Q: What does DFT-LDA give for Cd2As2O7 in #2?
A: The reciprocal of the direction-averaged inverse hole effective mass is 1.696 mₑ.

Q: What does AM05 give for Pd7Cu2 in #12?
A: The calculated band-gap energy is 0.0 eV.

Task: estimate the GGA-PBEsol result for Ta4Mn in #87.
Answer: mean atomic volume 16 Å³ per atom

Task: estimate the optB86b-vdW result for Y3Pd2Cd in #123.
Answer: density of states N(E) averaged over approximately EF ± 0.2 eV 0.682 states/eV per atom